Simulation summary

When a freestanding sheet of AlB7N4P4 [Cm, #8] (layer number N = 1) is calculated with r2SCAN+D4, the calculated Eg is 0.00 eV. We ran hybrid DFT (HSE06) on a (100)-oriented Zn3CdMgTe5 surface [Imm2, #44] (slab thickness = 6.6 Å) and found that its calculated Eg is 2.38 eV. We ran DFT (r2SCAN) on the (100) surface of RhPd2Cu5 [I4/mmm] (9.5 Å film) and found that its calculated Eg is 0.00 eV. We ran evGW@r2SCAN on HfSr2Se4 [P2_1/m, #11] and found that its calculated Eg is 3.59 eV. We ran DFT (r2SCAN) on the (100) surface of LaRuNiAs2 [P4/nmm] (6.4 Å film) and found that its calculated Eg is 0.00 eV. We ran DFT-LDA on a (001)-oriented Rh5Sc6Ge surface [Immm, #71] (slab thickness = 20.5 Å) and found that its calculated Eg is 0.00 eV. We ran HISS+SOC on the (11-20) surface of RaSnF6 [R-3] (7.6 Å film) and found that its calculated Eg is 8.79 eV. When the (001) surface of Au3Ag2In [P2/m] (19.2 Å film) is calculated with DFT (PBEsol), the calculated Eg is 0.00 eV. We ran r2SCAN+SOC on a (110)-oriented Ag2PdY3 surface [P4/mmm, #123] (slab thickness = 5.0 Å) and found that its calculated Eg is 0.00 eV. We ran BLYP on a (110)-oriented GaMn4Hf5 surface [P4/mmm, #123] (slab thickness = 6.7 Å) and found that its calculated Eg is 0.00 eV. When a (010)-oriented Al2B3As3Sb2 surface [Imm2, #44] (slab thickness = 5.6 Å) is calculated with hybrid DFT (HSE06), the calculated Eg is 0.00 eV. We ran DFT (PBEsol) on MgCa4Te4S [Immm, #71] and found that its calculated Eg is 1.52 eV. We ran TM on a freestanding sheet of ReWS4 [P-1, #2] (layer number N = 1) (remark: doubtful: the gap is so narrow that the bands may be crossed or inverted) and found that its calculated Eg is 0.11 eV. We ran B3LYP on Hf3SSe5 [Cm] and found that its calculated Eg is 1.64 eV. When a (11-20)-oriented TlKO2 surface [R-3m, #166] (slab thickness = 3.4 Å) is calculated with HISS, the calculated Eg is 3.57 eV. We ran r2SCAN+rVV10 on a (110)-oriented Sc3Te2Se2 surface [C2/m, #12] (slab thickness = 11.1 Å) and found that its calculated Eg is 0.00 eV. When a (100)-oriented PtIrZr2Si2 surface [Pmn2_1, #31] (slab thickness = 7.8 Å) is calculated with optB88-vdW, the calculated Eg is 0.00 eV. We ran r2SCAN0 on Sr5Ta2Sb2O15 [P3m1] and found that its calculated Eg is 5.75 eV. When the (11-20) surface of Ba2AgSi [R3m] (6.8 Å film) is calculated with DFT (r2SCAN), the calculated Eg is 0.00 eV. When Ni5Sc4Y [P4/mmm, #123] is calculated with DFT (r2SCAN), the calculated Eg is 0.00 eV. When Hg3ZrSe2Br6 [P21/c] is calculated with HSEsol, the calculated Eg is 3.00 eV. We ran PBEsol+SOC on Co2NbSc [P4/mmm, #123] and found that its calculated Eg is 0.00 eV. When CaLa3Pt2 [Pmc21] is calculated with WC, the calculated Eg is 0.00 eV. We ran hybrid DFT (HSE06) on Al2Au2Sr [I4/mmm, #139] and found that its calculated Eg is 0.00 eV. We ran GAM on Ga4SiGeO2 [C2, #5] and found that its calculated Eg is 0.00 eV. When a (11-20)-oriented ZnHg2CdS4 surface [P3m1, #156] (slab thickness = 6.1 Å) is calculated with DFT (PBEsol), the calculated Eg is 1.57 eV. When a (11-20)-oriented NbTiCAs surface [P-3m1, #164] (slab thickness = 6.5 Å) is calculated with optB88-vdW, the calculated Eg is 0.00 eV. We ran DFT (r2SCAN) on WTi2Hf3 [Cmmm, #65] and found that its calculated Eg is 0.00 eV. We ran evGW0@r2SCAN on Hg2PdK2Cl8 [C2/m, #12] and found that its calculated Eg is 4.81 eV. When Cu2Pd4Ca3SrGe6 [Cm, #8] is calculated with r2SCAN+D3(BJ), the calculated Eg is 0.00 eV. When a (101) thin film of Ir3Si (t ≈ 11 Å, outermost Ir atoms replaced with Rh) is calculated with DFT (r2SCAN), the calculated Eg is 0.00 eV. We ran r2SCAN0 on SrAs2F8 [C2/m, #12] and found that its calculated Eg is 7.72 eV.